We ran DFT (LDA) on a neutral vacancy on the Zn sublattice (VZn) (site 3 of 5) in ordered Mg0.375Zn0.625S (P3m1, no. 156) (48-atom host supercell, chemical potentials taken from the elemental phases) (remark: doubtful: it includes the strain energy of another functional's geometry) and found that its formation energy is 4.53 eV.
We ran BLYP on a neutral vacancy on the Fe sublattice (VFe) (site 1 of 5) in M-type hexaferrite SrFe12O19 (64-atom host supercell, chemical potentials taken from the elemental phases) (remark: doubtful: it includes the strain energy of another functional's geometry) and found that its formation energy is 4.87 eV.
When a neutral Pb self-interstitial (Pb_i) in K2PbCr2O8 (R-3m, no. 166) (26-atom host supercell, chemical potentials taken from the elemental phases) is calculated with DFT-r2SCAN (remark: doubtful), the formation energy is 4.68 eV.
We ran SevenNet-l3i5 (machine-learned potential) on a neutral vacancy on the Zn sublattice (VZn) (next to 4 Se) in ordered ZnSe0.75Te0.25 (Amm2, no. 38) (32-atom host supercell, chemical potentials taken from the elemental phases) and found that its formation energy is 2.31 eV.
When a neutral Te vacancy (next to 3 Sn) in a sheet of SnZnTe2 (36-atom cell, from the pure elements) is calculated with DFT-PBEsol, the formation energy is 1.71 eV.
We ran DFT-r2SCAN on a neutral Nb-on-Al antisite defect (NbAl) (next to 8 Al, 2 Mo and 2 Ta) in TaNbMoAl9 (Cm, no. 8) (36-atom host supercell, chemical potentials taken from the elemental phases) and found that its formation energy is 0.85 eV.
We ran DFT-HSE06 on a neutral Ti vacancy (next to 6 N) in Ti3TaC2N2 (R-3m) (32-atom cell, from the pure elements) (remark: doubtful: it includes the strain energy of another functional's geometry) and found that its formation energy is 3.75 eV.
We ran DFT-HSE06 on a neutral In vacancy (next to 4 P) in In2Ga6P7As (Cm) (32-atom cell, from the pure elements) (remark: doubtful: it includes the strain energy of another functional's geometry) and found that its formation energy is 4.79 eV.
When a neutral vacancy on the Se sublattice (VSe) in uranium oxyselenide (P4/nmm, no. 129) (24-atom host supercell, chemical potentials taken from the elemental phases) is calculated with DFT-PBEsol, the formation energy is 2.80 eV.
We ran HSE06+D3(BJ) on a neutral vacancy on the Te sublattice (VTe) (site 4 of 9) in Bi2InSb3Te9 (P3m1, no. 156) (45-atom host supercell, chemical potentials taken from the elemental phases) (remark: doubtful: it includes the strain energy of another functional's geometry) and found that its formation energy is 2.27 eV.
We ran PET-OMAD-S (machine-learned potential) on a neutral In-on-Y antisite (14-fold site) in Y6RhIn2 (P-62m) (27-atom cell, from the pure elements) and found that its formation energy is -0.46 eV.
When a neutral Al-on-Ag antisite defect (AlAg) (site 2 of 3) in Ag3Al5 (P4mm, no. 99) (supercell of 32 atoms, under aluminum-rich conditions) is calculated with DFT-r2SCAN, the formation energy is 0.23 eV.
When a neutral vacancy on the Ta sublattice (VTa) in Ti6Ta2Mo (P-3, no. 147) (27-atom host supercell, chemical potentials taken from the elemental phases) is calculated with DFT-r2SCAN, the formation energy is 1.58 eV.
When a neutral vacancy on the Mg sublattice (VMg) in MgNbPd6 (P4/mmm, no. 123) (32-atom host supercell, chemical potentials taken from the elemental phases) is calculated with SevenNet-0 (machine-learned potential), the formation energy is 2.95 eV.
When a neutral Co vacancy in CsCoC4O4 (I-4) (40-atom cell, from the pure elements) is calculated with DFT-HSE06, the formation energy is 4.82 eV.
When a neutral vacancy on the La sublattice (VLa) (site 1 of 2) in La2ScZrAs4 (P2/m, no. 10) (32-atom host supercell, chemical potentials taken from the elemental phases) is calculated with rev-vdW-DF2 (remark: doubtful: it includes the strain energy of another functional's geometry), the formation energy is 4.40 eV.